{"formula": "LaZnO(0001) slab", "sg": "R3̄m, rhombohedral", "xc": "r2SCAN meta-GGA", "surface energy per unit area [J/m^2]": 1.0}
{"formula": "Li2SnSiTe4", "sg": "I-42m", "xc": "r2SCAN meta-GGA", "magnetic moment per atom [Bohr magnetons per atom]": 0.0}
{"formula": "MgWSiN₄", "sg": "R3, rhombohedral", "case": "no spin", "xc": "r2SCAN meta-GGA", "shear modulus [GPa]": 56, "elastic modulus [GPa]": 149}
{"formula": "K₂AgAu", "sg": "Cmcm, orthorhombic", "xc": "r2SCAN+rVV10", "lowest of the three principal plasma energies [eV]": 2.15, "median-to-maximum ratio of the plasma frequencies along the three principal axes": 0.61, "solar absorptance of a flat surface [%]": 54, "visible light transmission (VLT) at 10 nm film thickness [%]": 43, "−ε1/ε2 at 633 nm": 0.19, "reflectance R at λ = 633 nm [%]": 44}
{"formula": "HfTe", "sg": "P6̄m2, hexagonal", "xc": "Boltzmann transport in two models of scattering (r2SCAN's bands fitted to HSE06's, with spin-orbit coupling)", "two-signed thermoelectric power at T = 600 K [μV/K]": 0.0}
{"formula": "NaTiO2", "sg": "P63/mmc", "xc": "r2SCAN meta-GGA", "ρ [g/cm³]": 4.00, "formation energy with respect to competing phases [meV/atom]": 13, "cohesive energy (E_coh) [eV atom⁻¹]": 5.55, "density of states at the Fermi energy [per eV per atom]": 0.28}
{"formula": "ZnNiPdO₄", "sg": "P4₁22, tetragonal", "case": "gap: HSE06, wavelength: 248, period: 100, width: 30, height: 150", "xc": "Meep, on r2SCAN+U with the gap of HSE06", "wire grid polarizer contrast ratio at 248 nm [dB]": 32.0, "WGP transmittance at 248 nm [%]": 45}
{"formula": "Bi₂ZrTiO₇", "sg": "P4₁, tetragonal", "xc": "r2SCANh, of the electrons alone, at long wavelengths", "index of refraction (n)": 2.272, "birefringence": 0.039}
{"formula": "MgBeS₂(320) slab", "sg": "Pna2₁, orthorhombic", "xc": "r2SCAN meta-GGA", "surface energy per unit area [J/m^2]": 0.6}
{"formula": "Be₁₂BC₅", "sg": "P4/mmm, tetragonal", "xc": "r2SCAN meta-GGA", "shear modulus [GPa]": 218, "elastic modulus [GPa]": 477}
{"formula": "LuMoC₂", "sg": "P6₃/mmc, hexagonal", "xc": "GGA-PBEsol", "cell volume per atom [Å³ per atom]": 12}
{"formula": "AlRhO₃", "sg": "R3c, rhombohedral", "xc": "HSE06 hybrid DFT", "E_f [eV atom⁻¹]": -2.0}
{"formula": "Ba₂InVO₆", "sg": "P4mm, tetragonal", "xc": "HSE06 hybrid DFT", "calculated electronic band gap [eV]": 3.3}
{"formula": "Nb₂VO₄", "sg": "Pnnm, orthorhombic", "xc": "r2SCAN+U", "shear modulus [GPa]": 121, "elastic modulus [GPa]": 296}
{"formula": "BaSrSi", "sg": "F4̄3m, cubic", "xc": "r2SCAN+rVV10", "shear modulus [GPa]": 14, "elastic modulus [GPa]": 36}
{"formula": "Ti3PdN", "sg": "Pm-3m", "xc": "r2SCAN meta-GGA", "square root of the Fermi-surface average of v_F² [10⁵ m/s]": 3.83, "a-axis plasma frequency [eV]": 3.44, "ωp,b [eV]": 3.44, "c-axis plasma frequency [eV]": 3.44}
{"formula": "CaHgTi₂O₆", "sg": "I4̄2m, tetragonal", "xc": "r2SCAN meta-GGA", "E_f [eV atom⁻¹]": -2.7}
{"formula": "TlNbI₄Br₂", "sg": "P1, triclinic", "xc": "r2SCAN+rVV10", "bulk elastic modulus [GPa]": 12}
{"formula": "Li2Nb2Rh2TlIn", "sg": "P-4m2", "xc": "r2SCAN+rVV10", "cell volume per atom [Å³ per atom]": 16}
{"formula": "Na₃AgTe₂", "sg": "Ibam, orthorhombic", "xc": "r2SCAN+rVV10", "shear modulus [GPa]": 8, "elastic modulus [GPa]": 20}
{"formula": "Cu₂InGaO₄", "sg": "P3̄m1, trigonal", "xc": "r2SCAN meta-GGA", "cell volume per atom [Å³ per atom]": 12}
{"formula": "indium monosulfide", "sg": "R3m, rhombohedral", "xc": "r2SCAN+rVV10", "ρ [g/cm³]": 4.63, "formation energy with respect to competing phases [meV/atom]": 14, "cohesive energy (E_coh) [eV atom⁻¹]": 3.55, "lab value": "InS (orthorhombic, Pnnm): density = 5.2 g/cm³ (298 K)"}
{"formula": "NaCdAs(102) slab", "sg": "Pbca, orthorhombic", "xc": "r2SCAN meta-GGA", "surface energy per unit area [J/m^2]": 0.5}
{"formula": "MgCrRhS₄(110) slab", "sg": "Imma, orthorhombic", "xc": "r2SCAN meta-GGA", "surface energy per unit area [J/m^2]": 0.8}